Computed values

Q: What does HSE06 hybrid DFT give for Mo on the In site paired with Mg on the In site (MoIn–MgIn) in bixbyite In₂O₃ (charge +1, spin 1/2, on the In site with 6 O at a mean 2.18 Å and the In site with 6 O at a mean 2.19 Å, about C1 symmetry, nucleus: In with 6 O at 2.12 to 2.29 Å, 3.34 Å from the atom with the most spin) (remark: the isotropic part lacks core polarization)?
A: The indium-115 isotropic HFC constant is 236 MHz and the ¹¹⁵In anisotropic HF coupling A_aniso (A∥ = A_iso + 2A_aniso) is 5.67 MHz.